GGA-PBEsol run on ordered GaP0.25As0.5Sb0.25 (Amm2, no. 38), neutral vacant Sb site, supercell of 32 atoms (remark: doubtful: the moment doesn't fit the electron count, so bands are partly filled on this k-mesh) finished: net spin moment of the cell = 0.630 μB, largest spin moment on one atom = 0.055 μB
SG4 run on HfSn4S9Se (Cm) (remark: doubtful) finished: hole mass (harmonic mean over directions) = 0.432 m_e
GGA-PBEsol run on Ta2Si (I4/mcm), Be substituting for Si, 12.5% Be finished: density of states within about 0.4 eV of the Fermi level = 0.566 states/eV per atom
r²SCAN+D3(BJ)-ATM run on Zr8NO3 (C2/m), neutral Zr vacancy (site 1 of 3), 36-atom cell, from the pure elements finished: formation energy = 3.57 eV
HSE06 hybrid DFT run on CaRuRhC2 (I-4m2, no. 119), (100)-oriented surface, 11.1 Å thick film (remark: doubtful: it includes the strain energy of another functional's geometry) finished: surface energy = 1.31 J/m²
GGA-PBEsol run on Fe3Te8 (R-3), Ni substituting for Fe, 1 in 9 finished: density of states within about 0.4 eV of the Fermi level = 0.692 states/eV per atom, net spin moment of the cell = 3.688 μB, largest spin moment on one atom = 0.648 μB
HSE06 hybrid DFT run on Zr10Ga6N (P-31m), (11-20) surface, 8.1 Å film (remark: doubtful: it includes the strain energy of another functional's geometry) finished: surface energy = 2.01 J/m²
r2SCAN meta-GGA run on Y2Fe2In (P2/m, no. 10) finished: volume = 20.7 Å³ per atom